Calculated properties

At the HSE06 ΔSCF on r²SCAN+rVV10 geometries level, a C atom (bonded to 2 H and 2 C; C-C 1.52 Å) of intact adsorbed BuPO3H2 on dehydrated a-SiO$_2$ (strained, exposed Si sites, 1.4 free OH nm⁻²) (θ = 0.69 nm⁻²) (remark: its lab check passed, but had no case like this; one small patch, and a learned potential made the glass; the surface is metastable, as it has a lower form; at best metastable, as a reacted form is lower) shows a binding energy E$_b$ of the carbon 1s level with respect to the vacuum level of the surface without adsorbates (calibrated to one measured line) of 291.21 eV.
At the HSE06 ΔSCF on r²SCAN geometries level, B on Si's site next to N on Si's site in diamond cubic Si (Fd-3m) (charge 0, atom: Si with 1 N at 1.84 Å and 3 Si at 2.37 to 2.43 Å, 1.8 Å from the defect) (remark: such values missed their lab check; one k-point can split like atoms by about 0.3 eV; the frozen core may make Si's shifts 10 to 20% too large) shows a Si 2p core-level binding energy shift from the defect-free crystal of 0.98 eV.
At the rev-vdW-DF2 level, gaseous Ba(C13H22N)2 (C13H22N has SMILES Cc1c(C)c(CCN(C)C)[c-](C)c1C) (from the crystal with space group R-3c, 6 formula units per primitive cell) shows a μ of 5.19 D, an average Ba-C bond distance of 2.974 Å and an average Ba-N bond distance of 2.938 Å.
At the RPBE at r²SCAN's lattice level, the V$_{\mathrm{In}}$–N$_{\mathrm{O}}$ center in InGaZnO$_4$ (IGZO) (P2/m, No. 10) (Ga and Zn ordered in rows, charge +2, C1 symmetry, local vibrational mode: the 2nd highest of 3, an asymmetric O-N-O stretch) (remark: its lab check passed, but had no case like this) shows an ω$_{harm}$ of 1134 cm^-1.